Simulation summary

r²SCAN+rVV10 predicts that SrHo2Te4 (R-3m) (remark: 4f moments left out) has a magnetic moment of 0.00 μB per atom.
r²SCAN+rVV10 predicts that Sn2SrBaS4 (No. 7) has a magnetic moment of 0.00 μB per atom.
HSE06 gives GaB2N3 (No. 36) a magnetic moment of 0.00 μB per atom.
HSE06 gives SrB5C2N2H3 (No. 8) a magnetic moment of 0.00 μB per atom.
r²SCAN predicts that jadeite (AlNaSi2O6) has a magnetic moment of 0.00 μB per atom.
r²SCAN predicts that In2ZnGeN4 (No. 82) has a magnetic moment of 0.00 μB per atom.
r²SCAN+rVV10 gives GaRu2As (No. 4) a magnetic moment of 0.00 μB per atom.
r²SCAN predicts that MgV2N3 (Cm) has a magnetic moment of 0.00 μB per atom.